First-principles data

With DD-PBE0 on HSE06 geometries, we obtain for Mg on the Si site adjacent to As on the Si site in α-quartz SiO₂ (charge 0, spin 1/2, about C1 symmetry, nucleus: O with 2 Si at 1.61 to 1.62 Å, 2.62 Å from the atom with the most spin) (remark: HSE06, which gave the structure, may spread the hole too far) an a_iso(¹⁷O) of -8.01 MHz, an anisotropic part b of the ¹⁷O hyperfine interaction (A∥ = a_iso + 2b) of -2.61 MHz, a CQ(¹⁷O) of -5.46 MHz and an atomic spin population (Voronoi partitioning) of 0.013 electrons.
With RPBE//rev-vdW-DF2, we obtain for CH₃C(O)O(ads) on Mo(110) (remark: the same calculation in rev-vdW-DF2 missed its lab check) a formation energy taking CH₄(g), H₂O(g) and H₂(g) as reference states of 1.58 eV.
Calculations on the surface reaction Ru(C₂H₅)(ads) + O(ads) → Ru(CH₃CH)(ads) + OH(ads) on Ru(0001) with optB88-vdW//rev-vdW-DF2 (remark: this method puts whole depositions too far uphill) yield a reaction energy for separately adsorbed reactants and products of 0.57 eV.
Calculations on Fd-3m Ge_(1−x)Sb_x with x = 1.85% (8.1×10²⁰ substitutional Sb atoms per cm³) (periodic array of neutral dopants, at the undoped r2SCAN lattice, no spin-orbit coupling, conduction band edge taken at L) with HSE06 on r²SCAN geometries (remark: this method missed its lab check; the band edge that is followed isn't the host's outermost in this method) yield a calculated Eg(doped) − Eg(undoped), taken between host-like band edges of -0.028 eV.